- Y2CS (P63/mmc), N substituting for C, 1 in 8: DFT (PBEsol) substitution energy E_sub -3.0 eV